Simulation summary

Task: estimate the r²SCAN result for an In atom (bonded to 5 O; to 6 O without the defect; 2.51 Å from the defect) at an O vacancy holding one H (charge +1; as H on metal; the missing O was bonded to 1 In and 3 Ga; nearest metals Ga at 2.0 Å, Ga at 2.3 Å, Ga at 2.4 Å, In at 2.5 Å and Ga at 3.7 Å) in amorphous InGaZnO4 (remark: such values missed their lab check, which had only other elements; a learned potential made the glass).
Answer: ¹¹⁵In quadrupolar coupling constant C_Q 189 MHz and asymmetry η_Q of the quadrupole coupling tensor 0.79